Computed values

With RPBE//rev-vdW-DF2, we obtain for the splitting of surface-bound H₂O into surface-bound OH and H on the ruthenium (101̄5) surface already carrying 1.8 cyclopentadienyl ligands per square nanometer (1.69 nm² cell) (remark: any barrier to entering the layer is left out) a transition-state level on the energy profile, with the gas-phase reactant as zero of 0.53 eV.